First-principles data

| Compound | Space group | System | Functional | Remark | Vertical emission energy for recombination of a conduction band electron with the defect in charge state +5 [eV] | E_abs for electron photoemission to the conduction band from q = +4 (vertical) [eV] |
|---|---|---|---|---|---|---|
| monoclinic HfO₂ | P2₁/c, no. 14 | substitutional Te on the O site, O sublattice position coordinated by 4 Hf atoms, mean separation 2.20 Å, total spin magnetization 1 μB (charge state +5), 0 μB (charge state +4), metastable state of the +5 defect | DD-r2SCAN | it has rearranged away from the named sites; one charge is never the lowest (negative U); an unsure charge correction; such values missed their lab check | 4.28 | 6.41 |